bare C54-TiSi2(001) surface relative to amorphous HfO2 (OH density 6.7 nm⁻²), initial uptake of MoO2Cl2 after the inhibitor pyridine (100 Pa; a full layer wherever it stays), precursor partial pressure 10 Pa
functional: transition-state theory on r²SCAN+rVV10 (no better than guessing on published processes)
remark: this method missed its lab check on sticking probabilities; first steps on ideal surfaces, not a film's selectivity; one patch of a glass that a learned potential made; the slab has a lower form; this approach missed its lab check on selectivity; uptake on TiSi2(001) is rough
log10 of the uptake rate on TiSi2(001) over that on HfO2 at 250 °C: 0.0